| Formula | Symmetry | System | Theory | Remark | Result |
|---|---|---|---|---|---|
| KNaNdTaO5 | P4/nmm | O vacancy, site 8j at 0.02 0.02 0.67 | r²SCAN with HSE06 band edges | further charges may be stable | number of unpaired spins in charge state +2 0.00; number of unpaired spins in charge state +1 1; number of unpaired spins in charge state 0 0.00 |
| orthorhombic LiHSeO3 (lithium hydrogen selenite) | P212121 | (001) surface plane, O-terminated, with Li beneath, from the bulk band edges | HSE06 hybrid DFT | - | valence band maximum below the vacuum level 7.59 eV |
| Mg2CdZnS4 | I-42m | Li on Mg's site | r²SCAN with HSE06 band edges | - | emission FWHM at 300 K for electron capture in charge state 0 0.48 eV |
| CaWO4 | I41/a | interstitial W | r²SCAN with HSE06 band edges | further charges may be stable | (+4/+3) CTL above the VBM 2.09 eV; (+4/+3) CTL below the CBM 3.59 eV; (+3/+2) CTL above the VBM 2.33 eV; (+3/+2) CTL below the CBM 3.36 eV; (+2/+1) CTL above the VBM 3.43 eV; (+2/+1) CTL below the CBM 2.25 eV |
| Sr3(BO3)P | P63/mmc | P on B's site, in the growth that favours it most | r²SCAN with HSE06 band edges | further charges may be stable | formation energy for EF in the middle of the band gap 0.69 eV |
| Ge0.75Ir0.25O2 | P42/mnm | random alloy | r2SCAN meta-GGA | Its Ir was calculated without spin, though such an ion may have a moment. In our three tests the state with spin was the lower, so these values may be a wrong state's | mean first-shell distance R for Ge–O pairs 1.90 angstrom; mean first-shell distance R for Ir–O pairs 1.97 angstrom |
| cassiterite (stannic oxide) | - | Co_i center | r²SCAN with HSE06 band edges | further charges may be stable | (+3/+2) CTL above the VBM 1.61 eV; (+3/+2) CTL below the CBM 1.23 eV |
| 3C-silicon carbide | F-43m | H_i–H_i center | HSE06 hybrid DFT | - | binding energy Eb (positive if bound) for H_i⁺¹ + H_i⁺¹ -> (H_i–H_i)⁺² -0.33 eV; binding energy Eb (positive if bound) for H_i⁻¹ + H_i⁺¹ -> (H_i–H_i)⁰ 1.43 eV |
| cubic Cu6SnWS8 | F-43m | Mg_Cu center, at the defect's most favorable μ limit | r²SCAN with HSE06 band edges | further charges may be stable | formation energy at the VBM for charge state +1 0.21 eV; formation energy at the VBM for charge state 0 1.28 eV |
| BiS2 | C2/m | O on S's site, site 4i at 0.16 0 0.84 | HSE06 hybrid DFT | - | (+4/0) CTL above the VBM 0.30 eV; (+4/0) CTL below the CBM 1.39 eV |
| RuSeS | P213 | (111) surface, ending in 3 Se over S | r2SCAN meta-GGA | - | work function 5.62 eV |
| BiSbTe3 | R3m | Sb on Bi's site, in the growth that favours it most | r²SCAN+rVV10 with HSE06 band edges | - | formation energy for EF in the middle of the band gap -0.01 eV |
| HfxZr1−xC (x = 0.733) | Fm-3m | random substitutional alloy | r2SCAN meta-GGA | - | energy of mixing 2.5 meV atom⁻¹; ΔH_mix/[x(1 − x)] 0.026 eV per shared site; calculated density 10.98 g/cc; departure of the cell volume from Vegard's law (positive if larger) 0.0 % |
| In2Si2O7 | C2/m | (010) surface, ending in In over 2 O, from the bulk band edges | HSE06 hybrid DFT | - | valence band maximum below the vacuum level 7.83 eV |
| Li4Ta3NbO12 | R3 | interstitial H | r²SCAN with HSE06 band edges | - | number of unpaired spins in charge state +1 0.00; number of unpaired spins in charge state 0 1; number of unpaired spins in charge state -1 0.00 |
| monoclinic hafnia | - | Sc_Hf–Ta_Hf center | HSE06 hybrid DFT | - | total magnetisation (charge state +1) 1 μ_B; total magnetisation (charge state 0) 0 μ_B; total magnetisation (charge state -1) 1 μ_B; total magnetisation (charge state -2) 2 μ_B |
| Au3NbTe4 | P-43m | Te vacancy, in the growth that favours it most | r²SCAN+rVV10 with HSE06 band edges | - | formation energy for EF in the middle of the band gap 2.15 eV |
| triclinic SrMoN3 | P1 | Vac_Mo center, 1a site (0.48, 0.51, 0.98), in equilibrium with the host's decomposition products | r²SCAN with HSE06 band edges | further charges may be stable | formation energy for EF in the middle of the band gap 2.12 eV |
| Y3ScO6 | Ia-3 | Mg on Y's site | r²SCAN with HSE06 band edges | further charges may be stable | zero-phonon line for electron capture in charge state 0 4.20 eV; Franck–Condon relaxation energy on electron trapping by the 0 charge state 1.13 eV; mean phonon energy ħω for electron capture at q = 0 53 meV; lower limit on the Huang–Rhys factor for electron capture by a center of charge 0 21.4; classical nonradiative multiphonon (NMP) barrier for electron capture in charge state 0 2.09 eV; free-to-bound emission peak (radiative electron capture, initial q = 0) 3.07 eV |
| theta-aluminum oxide | - | Si_Al–H_i center | r2SCAN meta-GGA | - | metastable (+2/+1) CTL above the VBM 3.94 eV; metastable (+1/0) CTL above the VBM 1.49 eV |
| hexagonal boron nitride | - | B_N–Be_B center | PBE0 | B_N–Be_B(+1) may not be converged | (+1/0) CTL above the VBM 2.21 eV |
| stillwellite-type BaBAsO5 | - | (11-20) surface plane, terminated by a half layer of O, with BaAs (out of BaBAs), 2 O and 2 B beneath, from the bulk band edges | r2SCAN meta-GGA | - | E_vac − E_CBM 2.62 eV |
| monoclinic In2Se3 (diindium triselenide) | Cc | Mg_In center, site at 0 0.08 0, multiplicity 4, Wyckoff letter a | HSE06 hybrid DFT | - | (0/-1) CTL above the VBM 0.23 eV; (0/-1) CTL below the CBM 1.25 eV |
| monoclinic Ca2FeN2 | C2/m | (001) surface plane, Fe-terminated, with N beneath, from the bulk band edges | r2SCAN meta-GGA | - | valence band maximum below the vacuum level 3.07 eV |
| ScAlCO | P63mc | Cr on Sc's site, in the growth that favours it most | r²SCAN with HSE06 band edges | further charges may be stable | formation energy for EF in the middle of the band gap 1.00 eV |
| hexagonal W3Te2Se4 | P-6m2 | - | r²SCAN+rVV10 with HSE06 band edges | only lower bounds | p-type limit of EF − EV -1.66 eV; depth of the n-type pinning level below EC -0.65 eV |
| monoclinic FeTaO4 (iron(III) tantalate) | P2/c | (010) surface plane, terminated by 2 O, with Fe beneath, from the bulk band edges | r²SCAN+U | - | valence band maximum below the vacuum level 7.28 eV |
| tetragonal Ni3Pt5 | P4/mmm | (104) surface plane, Ni3Pt5-terminated, with Ni3Pt5 beneath | r2SCAN meta-GGA | - | displacement of surface platinum atoms away from the middle of the slab -0.01 angstrom; displacement of surface nickel atoms away from the middle of the slab -0.01 angstrom |
| orthorhombic YGe2 | Cmmm | (110) surface plane, Ge-terminated, with Y beneath | r2SCAN meta-GGA | - | work function 3.32 eV |
| rhombohedral Ba3LaIrO6 | R-3c | (01-12) surface plane, terminated by a half layer of BaLa, with O beneath | r2SCAN meta-GGA | The ionisation energy lies outside the usual range, so it may be wrong | energy of the lowest unoccupied surface state below the CBM 1.70 eV; directionally averaged tensile surface stress 0.5 N/m |
| MgZn4S5 | P3m1 | Al on Zn's site, site 1b at 1/3 2/3 0.7 | HSE06 hybrid DFT | - | (+1/0) CTL above the VBM 3.40 eV; (+1/0) CTL below the CBM 0.05 eV |
| rhombohedral BaC2O2N2 (barium cyanate) | R-3c | (10-110) surface plane, O-terminated, with N beneath, from the bulk band edges | HSE06 hybrid DFT | - | E_vac − E_CBM 0.85 eV |